## OH/H-terminated Si(100)-(2×1), one of each per dimer, with all OH groups on the same side of the dimer row, reaction O-H* + GaMe3 → O-GaMe2* + CH4 (first ligand exchange), periodic surface cell, 1.18 nm²
RPBE//r2SCAN+rVV10 results
remark: r2SCAN+rVV10 missed its lab check on barriers; includes a rearrangement after desorption
overall energy barrier including desorption (largest rise from any state to a later one): 0.77 eV

## elementary step *C2H2 → 2 *CH on Rh(111) in the presence of 3.0 preadsorbed CHC species per nm², cell cross-section 1.01 nm^2
rev-vdW-DF2 results
remark: not checked against measurements
ΔE_rxn (species adsorbed separately): -0.32 eV

## (2×2)-O/Ru(0001) (0.25 ML, hcp hollow), C atom (in C6H18HfN3; bonded to 3 H and N; one of 6 alike) of the adsorbed product of the step Hf(NMe2)4 → Hf(NMe2)3* + NMe2*, at a coverage of 0.99/nm²
RPBE ΔSCF on r2SCAN+rVV10 geometries results
remark: not checked against measurements; the product may have lower forms
C 1s core-level shift (CLS) referenced to C with 3 H and one N as neighbors in the free Hf(NMe2)4 molecule, with the adsorbate-free substrate's work function added: -0.69 eV

## F⁻ formation from gaseous C2F6 by electron-induced ion-pair dissociation, leaving C2F5⁺, parent molecule: hexafluoroethane
CCSD(T)//ωB97X-D3(BJ) results
remark: not checked against measurements
thermodynamic threshold energy at 0 K: 11.29 eV

## CH2CN(CH2)CH2* on Si-terminated NiSi2(111)
rev-vdW-DF2 results
remark: this method missed its lab check
energy of formation from CH4(g), NH3(g) and H2(g): 4.44 eV

## La3TiSb5 (P63/mcm), r2SCAN structure
r2SCAN with spin–orbit coupling + Boltzmann transport with a constant mean free path results
remark: not checked against measurements; without dispersion, so weakly bound layers or chains may lie too far apart
transverse ordinary magnetoresistance Δρ/ρ0 (three-axis mean, B × mean free path = 100 T·nm): 2.3 %
transverse ordinary magnetoresistance Δρ/ρ0 (three-axis mean, B × mean free path = 1000 T·nm): 45 %
longitudinal orbital MR ratio [ρ(B) − ρ(0)]/ρ(0) at Bℓ = 100 T nm, three-axis mean: 1.4 %
longitudinal orbital MR ratio [ρ(B) − ρ(0)]/ρ(0) at Bℓ = 1000 T nm, three-axis mean: 23 %

## Ir (Fm-3m), jump of one solute Zn atom into a neighboring Ir vacancy, 2.72 Å jump with fractional vector 0, 0.5, 0.5
r2SCAN meta-GGA results
remark: not checked against measurements
migration barrier: 0.51 eV

## clean copper (100) surface, ordered monolayer of the carboxylic acid C7H6O2 (R-COOH → RCOO* + ½ H2, R = phenyl), grafting density 5.26 molecules/nm², 2 per simulation cell
rev-vdW-DF2 results
remark: not checked against measurements
ΔE_rxn per molecule (vs uncoated surface + gas, negative if favourable): -1.23 eV
ΔE_rxn per unit area (vs uncoated surface + gas, negative if exothermic): -6.5 eV/nm²
work function of the surface without the monolayer: 4.81 eV

## hydroxylated m-HfO2(-111) slab with 2.3 singly coordinated and 2.3 bridge-bonded OH groups per nm² of surface, C atom (bonded to 2 C and S) of intact adsorbed PhSH, at a coverage of 0.76/nm²
HSE06 ΔSCF on r2SCAN+rVV10 geometries results
remark: its lab check passed, but had no case like this
C 1s binding energy (referenced to the vacuum level of the adsorbate-free surface, calibrated to one measured line): 290.46 eV

## amorphous multicomponent oxide with In, Ga and Zn cations in a mole ratio of 5:1:6, O atom (bonded to 1 In, 2 Ga and 1 Zn; 2.88 Å from the defect) at an O vacancy holding one H (charge -1; as H on metal; the missing O was bonded to 1 In, 1 Ga and 1 Zn; nearest metals Ga at 1.8 Å, Zn at 2.1 Å, In at 2.7 Å, In at 3.0 Å and Zn at 3.0 Å)
LAK on r2SCAN geometries results
remark: such values missed their lab check; a learned potential made the glass; it may ionize in a larger cell; metals trap two of the electrons, and in HSE06 such forms are almost never as stable as charge +1; includes a lasting rearrangement of the glass
¹⁷O quadrupolar coupling constant C_Q: 2.75 MHz

## amorphous Ga-Zn oxide (Ga:Zn = 5:1), O atom (neighbours Ga at 1.85 Å (which has 4 O), Ga at 1.87 Å (4 O), Ga at 2.03 Å (4 O); 2.97 Å from the defect) at an O vacancy (charge +2; the missing O was bonded to 3 Ga and 1 Zn; nearest metals Ga at 1.9 Å, Zn at 2.4 Å, Ga at 2.4 Å, Ga at 2.5 Å and Ga at 3.2 Å)
r2SCAN ΔSCF results
remark: not checked against measurements; a learned potential made the glass; without the cell's charged background, about 0.2 eV higher per unit of positive charge
XPS chemical shift ΔEb of the O 1s level relative to its mean in the defect-free film: 0.59 eV

## Si DB (back bonds: 2 Ge, 1 O) near the HfO2/SiO2/Si0.75Ge0.25(001) interface (Si0.75Ge0.25 pseudomorphic to Si), 0.4 Å into the Si0.75Ge0.25 from interface 4, the lower (001) face of Si0.75Ge0.25 against SiO2, total charge 0, reaction: Si-H → H in one of that atom's back bonds
HISS + transition-state theory with a kT/h prefactor results
remark: one path at one site in one model; the same calculation in HSE06 missed its lab check
log10 of the forward rate constant (s⁻¹) from the ZPE-corrected barrier at 125 °C: -14.5
log10 of the forward rate constant (s⁻¹) from the ZPE-corrected barrier at 400 °C: -3.1
log10 k_−1 (k_−1 in s⁻¹, reverse step, ZPE-corrected) at 125 °C: 10.7
log10 k_−1 (k_−1 in s⁻¹, reverse step, ZPE-corrected) at 400 °C: 11.9